DFT results

According to hybrid DFT (HSE06), a vanadium substitutional on Al in α-Al2O3 in No. 167 (charge +2) has an on-site spring constant k_min of vanadium in the most compliant direction of 30.4 eV/Å², an intermediate principal on-site spring constant k_mid of vanadium of 37.1 eV/Å² and a largest eigenvalue of the on-site force-constant matrix of V of 37.1 eV/Å².
At the HISS level, H_i defect in amorphous In-Si oxide, cation ratio In:Si = 14:1 (152-atom sample no. 4, Fermi level at the conduction band minimum, against ½H2) (remark: a learned potential made the glass; not checked against measurements; includes a lasting rearrangement of the glass) shows a lowest formation energy over all sites for a hydroxyl next to two trapped electrons at charge -1 of 0.25 eV.
At the ωB97M-V/SMD//B3LYP-D4 level, the second transition state in the aqueous cleavage of the Ge-O bond of Ge(GeH3)3-OH (a cluster model of germanium) by acid hydrolysis with H3O⁺ (3 further explicit waters, etchant at 1 mol/L, associative path; at this point: Ge-O breaks and H transfer) (remark: the vibrations don't confirm a saddle) shows a Wiberg bond index of the Ge–O bond to the leaving group of 0.08, an IAO-derived charge of the germanium center of 0.40 e and a charge of the departing O atom in the intrinsic atomic orbital basis of -0.76 e.
At the HSE06 ΔSCF on r2SCAN geometries level, the nearest metal to an H on metal at interstitial H (charge -1) in amorphous In-Ga oxide (In:Ga = 3:1) (remark: not checked against measurements; a learned potential made the glass; without the cell's charged background, about 0.2 eV higher per unit of positive charge; some sites include a lasting rearrangement of the glass; most sites probably have a lower form) shows a ΔEB(Ga 2p) relative to the Ga average in the defect-free film (mean of 8 sites where the atom is Ga) of -0.34 eV, a minimum Ga 2p core-level binding-energy shift over 8 Ga sites (relative to the Ga mean in the defect-free film) of -0.64 eV, a Ga 2p BE shift vs. the defect-free film's Ga mean (highest of 8 sites occupied by Ga) of 0.06 eV, a mean Ga 2p binding-energy shift of the 4 sites coordinated by 3 O and 1 H, referenced to the mean for Ga in the defect-free film of -0.21 eV and a mean Ga 2p binding-energy shift of the 4 sites coordinated by 4 O and 1 H, referenced to the mean for Ga in the defect-free film of -0.47 eV.
According to DFT (r2SCAN), Ta_Hf–H_i in ordered Hf0.5Zr0.5O2 in No. 7 (net spin 1 μB at charge -1 and 0 μB at charge -2, in a metastable form at charge -2) (remark: from an extrapolated curve; such values missed their lab check) has an energy released on relaxing charge state -2 from the equilibrium geometry of charge state -1 to its own of 0.90 eV and a Huang-Rhys parameter for charge state -2, from the relaxed geometry of charge state -1 of 33.
According to DFT (r2SCAN), O vacancy decorated with 2 H atoms near the amorphous SiO2/amorphous InGaZnO4 interface (2.2 Å into the amorphous InGaZnO4 from interface 2) (remark: one site in one model; a metastable level in HSE06; the glass itself may hold the carrier; the passivant doesn't stay bonded at the defect; includes a wider rearrangement of the stack; an unsure charge correction; the same calculation in HSE06 missed its lab check) has an ε(+3/+2) − E_VBM, a-InGaZnO4 of 1.03 eV.
According to harmonic transition-state theory on rev-vdW-DF2, the reaction Al(CH3)3* → Al(CH3)2* + CH3* on Al-terminated Al3Ti(110) precovered with 3.6 N(CH3)2 per nm² (1.4 nm² cell) (remark: this method missed its lab check on clean surfaces' barriers; the layer rearranges into a higher form than its reference, and a lower one may exist; the barrier may be far too high, as the top wasn't joined to the reactant; no saddle, as the path falls straight to the products; further bonds break past the saddle) has a log10 of the reactive sticking coefficient at 300 °C, neglecting site blocking by the layer of -11.1.
At the HSE06 on r2SCAN geometries level, an In atom (bonded to 4 O at 1.99 to 2.10 Å) in amorphous 2:1:2 indium-gallium-zinc oxide (defect-free, quenched sample 7) (remark: such values missed their lab check, which had only other elements; a learned potential made the glass) shows a ¹¹⁵In NMR quadrupolar coupling parameter C_Q of -319 MHz.
At the r2SCAN+rVV10 level, a bilayer of GaSe-type Ga2SSe (S-Ga-Ga-Se from the bottom) on PtSe2 in AbC CaaC stacking (sites lettered from the bottom, anions in capitals, strained to a common lattice) (remark: not checked against measurements) shows an energy relative to AbC AbbA stacking of 73.52 meV per unit cell, a d_int (distance between the layers' facing atomic planes) of 3.844 angstrom and a dipole potential step (upper vacuum relative to lower vacuum) of 281.6 mV.
According to hybrid DFT (HSE06), Y_Hf–Y_Hf in ferroelectric orthorhombic HfO2 (in its lowest form at each charge) (remark: the pair may not be bound; its two charges lie on unlike sites or axes; not checked against measurements) has a defect level E(0/-2) − Ev, hydrostatic strain with ΔV/V₀ = -1.5% of 0.791 eV, a defect level E(0/-2) − Ev, hydrostatic strain with ΔV/V₀ = +1.5% of 0.859 eV, a (0/-2) charge transition level above the VBM at -2% biaxial strain in the (001) plane of 0.760 eV, a (0/-2) charge transition level above the VBM at +2% biaxial strain in the (001) plane of 0.881 eV, a (0/-2) charge transition level above the VBM at -1% strain under uniaxial stress along [100] of 0.811 eV and a (0/-2) charge transition level above the VBM at +1% strain under uniaxial stress along [100] of 0.837 eV.
At the ωB97M-V//ωB97X-D3(BJ) level, the gas-phase dissociation Hf(OMe)4(PMe3)⁺ → Hf(OMe)4 + PMe3⁺ (remark: not checked against measurements) shows a dissociation energy (T = 0 K) of 0.89 eV.
At the rev-vdW-DF2//r2SCAN+rVV10 level, the etch step (*Sb)2(*SbF)GaF → the surface without it + GaF(g) (GaF leaving; once the site has reacted with 1 F2) on bare GaSb(110) (1.58 nm² cell) (remark: not checked against measurements; it's only for a move to another site; the saddle may be that of another motion) shows an activation energy of 1.26 eV, a reverse activation energy from the adsorbed products of 0.73 eV and an overall barrier including desorption (largest rise from any state to a later one) of 1.26 eV.